We ran DFT (PBEsol) on Ag at the Σ3 (111)[1-10] symmetric tilt grain boundary of bcc W (1 solute atom per 0.70 nm²) (remark: only its sign in r2SCAN was checked against measurements) and found that its Rice-Wang change in the work of separation per solute atom (negative if embrittling) (solute left where the cleavage finds it) is -1.21 eV. When As at the bcc Mo Σ5 (210)[001] symmetric tilt GB (1 solute atom per 0.89 nm²) is calculated with r2SCAN meta-GGA (remark: only its sign was checked against measurements), the Rice-Wang change in the work of separation per solute atom (negative if embrittling) (solute left where the cleavage finds it) is -1.67 eV and the change in the work of separation per area (solute left where the cleavage finds it) is -0.30 J/m².